Computed values

According to r²SCAN, RhCo4 in I4/m has an electron occupation of the 3d subshell per cobalt atom of 7.7, an occupied Co 3d band center relative to the Fermi level of -2.94 eV, an electron occupation of the 4d subshell per rhodium atom of 8.4 and an occupied Rh 4d band center relative to the Fermi level of -3.33 eV.

At the r²SCAN level, V2Ca3O3S4 in P6_3 shows an electron occupation of the 3d subshell per vanadium atom of 3.3, a vanadium 3d band centre (filled states only, valence band top at zero) of -3.69 eV, an electron occupation of the 2p subshell per oxygen atom of 4.9, an oxygen 2p band centre (filled states only, valence band top at zero) of -4.93 eV, an electron occupation of the 3p subshell per sulfur atom of 5.0 and a sulfur 3p band centre (filled states only, valence band top at zero) of -3.02 eV.

At the r²SCAN level, AlGaCu2 in Pmmn shows an electron occupation of the 3p subshell per aluminum atom of 2.4 and an occupied Al 3p band center relative to the Fermi level of -4.98 eV.

At the r²SCAN level, Rh7La3As4 in C2/m shows an electron occupation of the 4s subshell per arsenic atom of 1.5, an occupied As 4s band center relative to the Fermi level of -11.90 eV, an electron occupation of the 4p subshell per arsenic atom of 3.4 and an occupied As 4p band center relative to the Fermi level of -4.35 eV.

According to r²SCAN, NiMoWP3 in C2/m has an electron occupation of the 5d subshell per tungsten atom of 5.2, an occupied W 5d band center relative to the Fermi level of -3.51 eV, an electron occupation of the 4d subshell per molybdenum atom of 5.4, an occupied Mo 4d band center relative to the Fermi level of -3.23 eV, an electron occupation of the 3d subshell per nickel atom of 8.8 and an occupied Ni 3d band center relative to the Fermi level of -2.59 eV.

According to r²SCAN, Ag4CuSc5 in P4/mmm has an electron occupation of the 3d subshell per scandium atom of 1.9, an occupied Sc 3d band center relative to the Fermi level of -1.76 eV, an electron occupation of the 3d subshell per copper atom of 9.7, an occupied Cu 3d band center relative to the Fermi level of -3.25 eV, an electron occupation of the 4d subshell per silver atom of 9.7 and an occupied Ag 4d band center relative to the Fermi level of -5.39 eV.

At the r²SCAN level, Ga2V3C in P4_132 shows an electron occupation of the 3d subshell per vanadium atom of 3.9, an occupied V 3d band center relative to the Fermi level of -2.29 eV, an electron occupation of the 4s subshell per gallium atom of 1.0, an occupied Ga 4s band center relative to the Fermi level of -8.24 eV, an electron occupation of the 4p subshell per gallium atom of 2.5 and an occupied Ga 4p band center relative to the Fermi level of -4.25 eV.

According to r²SCAN, Ca2Sr4Ba3 in C2/m has an electron occupation of the 5p subshell per barium atom of 6.0 and an occupied Ba 5p band center relative to the Fermi level of -14.60 eV.